Simulation summary

Task: estimate the TM result for KCaClBr2 [Cmcm].
Answer: average electron effective mass 0.73 m₀

Q: What does WC give for rhombohedral BiSc$_{2}$LiO$_{6}$ [R3, no. 146]?
A: The average electron effective mass is 0.71 m₀.

Task: estimate the r2SCAN meta-GGA result for hexagonal PdBaO$_{3}$ [P6$_{3}$mc, no. 186].
Answer: average electron effective mass 1.47 m₀

Q: What does TASK give for monoclinic ordered In$_{0.5}$Ga$_{0.5}$SeI [Cm, no. 8] (remark: doubtful)?
A: The average electron effective mass is 0.45 m₀.

Task: estimate the mBJ result for monoclinic HfSnK$_{2}$Te$_{2}$Se$_{2}$ [P2/m, no. 10] (remark: doubtful).
Answer: average electron effective mass 0.75 m₀

Q: What does LAK give for Ba2MgO2I2 [I4/mmm]?
A: The average electron effective mass is 1.16 m₀.

Q: What does rVV10 give for monoclinic NbMg$_{4}$PN$_{6}$ [Cm, no. 8] (remark: doubtful)?
A: The average electron effective mass is 0.98 m₀.

Q: What does r2SCAN meta-GGA give for orthorhombic Rb$_{4}$Br$_{2}$IClF$_{4}$ [Amm2, no. 38]?
A: The average electron effective mass is 1.36 m₀.

Task: estimate the r2SCAN meta-GGA result for tetragonal MgBa$_{2}$S$_{2}$Cl$_{2}$ [I4/mmm, no. 139] (remark: doubtful).
Answer: average electron effective mass 0.96 m₀

Task: estimate the r²SCAN+D4 result for monoclinic Sr$_{2}$SeS$_{2}$ [C2/m, no. 12].
Answer: average electron effective mass 0.36 m₀

Q: What does optB88-vdW give for Hg3TeS2 [C2]?
A: The average electron effective mass is 0.65 m₀.

Q: What does mTASK give for rhombohedral BiNaTe$_{2}$ [R3m, no. 160]?
A: The average electron effective mass is 0.23 m₀.

Task: estimate the OFR2 result for ScTaO4 [I-4m2].
Answer: average electron effective mass 0.49 m₀

Task: estimate the HSE06 hybrid DFT result for tetragonal HgBeGe$_{2}$P$_{4}$ [I$\bar{4}$, no. 82] (remark: doubtful).
Answer: average electron effective mass 0.28 m₀

Task: estimate the r2SCAN meta-GGA result for tetragonal lithium tetrabromozincate (Li$_{2}$ZnBr$_{4}$) [P$\bar{4}$2m, no. 111].
Answer: average electron effective mass 0.37 m₀

Task: estimate the SOGGA11 result for YAlCO [R-3m].
Answer: average electron effective mass 0.41 m₀

Q: What does r2SCAN meta-GGA give for trigonal TiSi$_{4}$C$_{5}$ [P3m1, no. 156]?
A: The average electron effective mass is 0.48 m₀.

Q: What does r²SCAN+D3(BJ) give for CaOF [C2/m]?
A: The average electron effective mass is 1.34 m₀.

Task: estimate the DFT (PBEsol) result for monoclinic ordered Cs$_{0.5}$K$_{1.5}$AgSb [Pm, no. 6].
Answer: average electron effective mass 0.30 m₀

Q: What does WC give for tetragonal ZnMgGeSe$_{4}$ [I$\bar{4}$, no. 82]?
A: The average electron effective mass is 0.14 m₀.

Task: estimate the r2SCAN meta-GGA result for tetragonal ordered Mg$_{0.5}$Cd$_{0.5}$SnAs$_{2}$ [I$\bar{4}$, no. 82].
Answer: average electron effective mass 0.05 m₀

Q: What does GLLB-SC give for tetragonal ordered Ge$_{0.5}$Si$_{0.5}$S$_{2}$ [I$\bar{4}$, no. 82]?
A: The average electron effective mass is 1.00 m₀.

Q: What does r²SCAN+rVV10 give for trigonal B$_{6}$P$_{2}$AsSb$_{3}$ [P3m1, no. 156] (remark: doubtful: the gap is so narrow that the bands may be inverted)?
A: The average electron effective mass is 0.39 m₀.

Task: estimate the r2SCAN meta-GGA result for monoclinic Mn$_{3}$MgSeSTe$_{2}$ [Pm, no. 6] (remark: not the ground state; doubtful).
Answer: average electron effective mass 2.25 m₀

Q: What does r²SCAN+rVV10+SOC give for tetragonal PbCs$_{2}$F$_{2}$Cl$_{2}$ [I4/mmm, no. 139]?
A: The average electron effective mass is 0.67 m₀.

Q: What does HLE16 give for MgCdHgTe3 [Cm]?
A: The average electron effective mass is 0.15 m₀.

Task: estimate the TASK result for cubic PtHfBa$_{2}$O$_{6}$ [Fm$\bar{3}$m, no. 225] (remark: doubtful).
Answer: average electron effective mass 0.46 m₀

Q: What does DFT (PBEsol) give for dolomite-type MgSrC$_{2}$O$_{6}$?
A: The average electron effective mass is 1.37 m₀.

Q: What does DFT-LDA give for tetragonal CdSr$_{2}$Se$_{2}$F$_{2}$ [P$\bar{4}$m2, no. 115]?
A: The average electron effective mass is 0.24 m₀.

Task: estimate the BEEF-vdW result for ZnIn3PSe4 [P1].
Answer: average electron effective mass 0.11 m₀

Q: What does DFT-LDA give for tetragonal ordered Ge$_{0.9}$Si$_{0.1}$ [I$\bar{4}$, no. 82]?
A: The average electron effective mass is 0.12 m₀.

Q: What does r2SCAN meta-GGA give for rhombohedral TiSiC$_{2}$ [R3m, no. 160]?
A: The average electron effective mass is 0.74 m₀.